Calculated properties

DD-r²SCAN run on c-In₂O₃, nitrogen substitutional on oxygen adjacent to an oxygen vacancy, net spin 0 μB at charge +3 and 1 μB at charge +2, in a metastable form at charge +2 (remark: one charge is never the lowest (negative U); the pair isn't bound at some charges; from an extrapolated curve; such barriers missed their lab check, and real ones can be far lower) finished: classical capture barrier from the configuration-coordinate curves (electron capture at charge +3) = 0.00 eV, Marcus capture barrier (electron capture at charge +3) = 0.00 eV
HSE06 ΔSCF on r²SCAN geometries run on 4H-SiC (space group P6₃mc), carbon-on-silicon antisite defect adjacent to a sulfur substitutional on carbon, 4H polytype, charge 0, on the C site with 4 Si at 1.88 to 1.90 Å and the Si site with 4 C at 1.88 to 1.89 Å, atom: Si with 3 C at 1.85 Å and 1 S at 2.14 Å, 2.1 Å from the defect (remark: such values missed their lab check; the frozen core may make Si's shifts 10 to 20% too large) finished: core-level Si 2p binding-energy shift (relative to the same site in the perfect crystal) = 0.48 eV, core-level Si 2p binding-energy shift (relative to the mean over Si's sites in the perfect crystal) = 0.50 eV
DFT-LDA run on Pb-substituted Ruddlesden-Popper Sr₅Ti₄O₁₃ (2 Pb on Sr sites per 2 f.u.), lowest arrangement found, stress-free, space group P-1, the ideal Ruddlesden-Popper cell's axes a ≤ b, single domain at 0 K and fixed strain (remark: the same calculation in r2SCAN+rVV10 missed its lab check; functionals disagree over twofold along one direction) finished: mean static permittivity = 163, static permittivity along a = 242, static permittivity along b = 157, static permittivity along c = 91.0
r²SCAN on HSE06 geometries run on hexagonal La₂O₃, cobalt substitutional on lanthanum, charge -1, spin 3/2, about C3v symmetry, nucleus: La with 7 O at 2.33 to 2.81 Å, 3.3 Å from the atom with the most spin, mean of 3 alike (remark: hardly checked against measurements for such a metal; the isotropic part lacks core polarization) finished: isotropic ¹³⁹La hyperfine coupling a = -0.41 MHz, axial ¹³⁹La hyperfine coupling b (A∥ = a + 2b) = 0.25 MHz
rev-vdW-DF2 run on vdW heterojunction of 1L MgCl₂ on 1L PtSe₂ with antiparallel AbC-BaC stacking order, sites lettered from the bottom, anions in capitals, strained to a common lattice (remark: not checked against measurements) finished: valence band maximum relative to the vacuum above = -5.629 eV, conduction band minimum relative to the vacuum above = -4.348 eV
r²SCAN on HSE06 geometries run on rutile SnO2 (space group P42/mnm), Al on Sn's site next to Ta on Sn's site, charge +1, spin 1/2, about Cs symmetry, nucleus: Sn with 6 O at 2.07 to 2.08 Å, 4.6 Å from the atom with the most spin finished: net spin on the atom (in its Voronoi cell) = -0.001 electrons
PBE0-D3(BJ)/SMD//B3LYP-D4 run on aqueous oxidation of the Si-H bond of Si(OH)3-H by peracetic acid with HF, 3 further explicit waters, etchant at 1 mol/L, its parts already together, an alternative to the lowest path found, multistep oxidation (remark: this method missed its lab check) finished: Gibbs energy barrier at 25 °C (largest rise from the reactants or any minimum reached first) = 80.5 kJ/mol
DD-PBE0 on HSE06 geometries run on zinc-blende Si₀.₅Ge₀.₅, chromium substitutional on silicon, an ordered alloy, charge 0, spin 1, about Td symmetry, nucleus: Si with 4 Ge at 2.39 to 2.40 Å, 3.92 Å from the atom with the most spin, mean of 12 alike (remark: may be spin-contaminated; the isotropic part lacks core polarization) finished: isotropic ²⁹Si hyperfine coupling a = -7.99 MHz, axial ²⁹Si hyperfine coupling b (A∥ = a + 2b) = 0.46 MHz
hybrid DFT (HSE06) run on substitutional CH on the Se site in freestanding single-layer 1T-ZrSe₂ (remark: a carrier spreads over the cell; such sites, shapes and spins missed their lab check) finished: net spin moment (charge 0) = 1 μB
RPBE run on C diffusion along the coincidence interface of Ru(0001) with N-terminated wurtzite AlN(000-1), matched at 4:3 surface cells, rotated by 30°, AlN strained by 0.5% and 0.5% (remark: the same calculation in r2SCAN missed its lab check; an idealized interface) finished: segregation energy from its most stable site in bulk Ru (negative if bound) = -0.58 eV
DFT (r2SCAN) run on polar orthorhombic (Pca21) ZrO2 with Pr on 12.5% of the cation sites and compensating vacancies on 3.12% of the O sites, stress-free, one quasi-random Zr28Pr4O62 cell, single domain, axis 1 the long one and 3 along the polarization as counted from fluorite (remark: not checked against measurements; the polar phase is strongly distorted) finished: elastic constant C44 = 66 GPa, elastic constant C55 = 55 GPa, elastic constant C66 = 74 GPa
transition-state theory on HSE06-D3(BJ)//r²SCAN+rVV10 run on β-Si₃N₄(0001) slab with 6.0 NH₂ and 6.0 NH surface sites per nm², reaction N-H* + SiH2Me2 → N-SiHMe2* + H2 (first ligand exchange), 1.50 nm² cell (remark: r2SCAN+rVV10 missed its lab check on barriers) finished: log10 of the rate of crossing the barrier in s⁻¹ (from the gas at 1 Torr, per free site, 100 °C) = -12.9, log10 of the rate of crossing the barrier in s⁻¹ (from the gas at 1 Torr, per free site, 200 °C) = -10.0, log10 of the rate of crossing the barrier in s⁻¹ (from the gas at 1 Torr, per free site, 300 °C) = -8.1, log10 of the rate of crossing the barrier in s⁻¹ (from the gas at 1 Torr, per free site, 400 °C) = -6.8, log10 of the rate constant of crossing the barrier in s⁻¹ (from the adsorbed state, 100 °C) = -6.3, log10 of the rate constant of crossing the barrier in s⁻¹ (from the adsorbed state, 200 °C) = -2.5
hybrid DFT (HSE06) run on zinc-blende GaP (space group F-43m), Cd on Ga's site next to Mg on Ga's site, in its lowest form at each charge (remark: not checked against measurements) finished: relaxation volume (charge -1, Fermi level at the valence band top) = 16.0 Å³, relaxation volume (charge -1, Fermi level at the conduction band bottom) = 19.2 Å³, slope of the formation energy with tensile biaxial strain in the (001) plane (charge -1, Fermi level at the valence band top, minimum over orientations) = -124 meV/%, slope of the formation energy with tensile biaxial strain in the (001) plane (charge -1, Fermi level at the valence band top, maximum over orientations) = -52 meV/%, slope of the formation energy with tensile strain under uniaxial stress along [110] (charge -1, Fermi level at the valence band top, minimum over orientations) = -70 meV/%, slope of the formation energy with tensile strain under uniaxial stress along [110] (charge -1, Fermi level at the valence band top, maximum over orientations) = 19 meV/%
ωB97M-V/SMD//B3LYP-D4 with no outer waters run on [Pt(C₃H₂O₄)₂]2- (solvent: water), square planar, singlet, ligand bound by 4 carboxyl O; ligand, in any protonation state: malonate finished: intrinsic atomic orbital charge on Pt = 0.87 e, mean intrinsic atomic orbital charge per malonate ligand = -1.44 e
hybrid DFT (HSE06) run on Ga1 In1 O4 Zn1 (space group P2/m), tungsten substitutional on indium, Ga and Zn ordered in rows, charge +2, spin 1/2, on the In site with 6 O at a mean 2.19 Å, about Ci symmetry, nucleus: O with 1 Ga at 2.03 Å, 1 W at 2.04 Å and 2 In at 2.29 to 2.30 Å, 2.04 Å from the atom with the most spin, mean of 2 alike (remark: sensitive to the k-mesh) finished: isotropic ¹⁷O hyperfine coupling a = -1.46 MHz, axial ¹⁷O hyperfine coupling b (A∥ = a + 2b) = -4.03 MHz, quadrupole coupling eQVzz/h of ¹⁷O = 1.44 MHz, field-gradient asymmetry η = 0.84, net spin on the atom (in its Voronoi cell) = 0.036 electrons, net p spin on the atom (in its PAW sphere) = 0.004 electrons
DFT (PBEsol) run on α-cristobalite SiO₂(101) with a single-silanol density of 4.9 nm⁻², band of the O-H stretch of hydrogen-bonded OH bonded to Si (the lower in wavenumber of 2 such; one mode per cell) at the reacting site after the step O-H* + RuCpEt(CO)2 → O-Ru(C5H5)(CO)2* + C2H6, 1.6 nm² cell (remark: not checked against measurements; the product may have lower forms) finished: infrared intensity (per cell, field normal to the surface) = 35 km/mol
HSE06 ΔSCF on r²SCAN geometries run on β-Ga₂O₃ (space group C2/m), aluminum substitutional on gallium adjacent to a zinc substitutional on gallium, charge -1, on the Ga site with 6 O at 1.94 to 2.07 Å, atom: Al with 6 O at 1.84 to 2.03 Å, part of the defect (remark: such values missed their lab check, which had only other elements) finished: core-level Al 2p binding-energy shift (relative to Al on Ga's site at charge 0) = -0.55 eV
harmonic transition-state theory on RPBE//rev-vdW-DF2 run on SiFI₂(ads) → SiI₂(ads) + F(ads) on CoSi₂(110) with mixed Co/Si termination (remark: an adsorbate has partly split) finished: log10 of the backward rate constant in s⁻¹ (300 °C, per site at unit coverages) = 8.2
HISS run on zinc-blende GaAs (space group F-43m), Cl on As's site, net spin 1 μB at charge +1 and 0 μB at charge 0 (remark: one charge is never the lowest (negative U); one vibration describes it poorly; from an extrapolated curve; such values missed their lab check) finished: Huang Rhys factor (charge +1, from the geometry of charge 0) = 120
DD-PBE0 on r²SCAN+rVV10 geometries run on a (001) superlattice of anatase TiO2 and GeO2, 5 and 1 cation planes in turn, stress-free, space group I-4m2 (remark: not checked against measurements) finished: calculated band gap = 3.5 eV
r²SCAN+rVV10 run on initially bare rutile GeO2(110), after adsorbing 5.6 HF per nm², 1.07 nm² cell (remark: from a provisional projection; sensitive to the slab's thickness) finished: mean F-Ge ICOHP (added F bonded to 1 Ge) = -6.55 eV, mean F-Ge bond order ICOBI (added F bonded to 1 Ge) = 0.54
DFT (r2SCAN) run on a-InGaZnO (In:Ga:Zn = 1:3:2), Zn atom (bonded to 5 O; to 4 O without the defect; 3.75 Å from the defect) at interstitial H (charge -1; as H on metal; nearest metals Ga at 1.8 Å, Zn at 1.8 Å, Zn at 2.8 Å, In at 2.9 Å and Ga at 3.1 Å) (remark: such values missed their lab check; a learned potential made the glass; usually not the lowest form at this charge) finished: quadrupole coupling C_Q of ⁶⁷Zn = 22.8 MHz, field-gradient asymmetry η = 0.15
harmonic transition-state theory on rev-vdW-DF2 run on the reaction Zr(CH3O)(CH3)* → Zr(CH3O)* + CH3* on Al-terminated D023-ZrAl3(110) (remark: this method missed its lab check on barriers; the saddle has no imaginary mode on a rigid slab) finished: log10 of the forward rate constant in s⁻¹ (200 °C) = 4.9, log10 of the forward rate constant in s⁻¹ (300 °C) = 6.3, log10 of the forward rate constant in s⁻¹ (400 °C) = 7.3, log10 of the backward rate constant in s⁻¹ (300 °C, per site at unit coverages) = 7.9
LAK with a full core hole on r²SCAN geometries run on amorphous In-Zn mixed oxide with a molar In-to-Zn ratio of 2:1, O atom (neighbours In at 2.08 Å (which has 5 O), In at 2.23 Å (6 O), In at 2.24 Å (5 O), In at 2.28 Å (6 O)), defect-free, quenched sample 3, 1 eV broadening, energy scale calibrated to ZnO's measured peak (remark: not checked against measurements; a learned potential made the glass) finished: peak cross-section of the O K-edge absorption (1st of 4 peaks) = 1.23 Mb, peak cross-section of the O K-edge absorption (2nd of 4 peaks) = 0.48 Mb, peak cross-section of the O K-edge absorption (3rd of 4 peaks) = 0.78 Mb, peak cross-section of the O K-edge absorption (4th of 4 peaks) = 0.40 Mb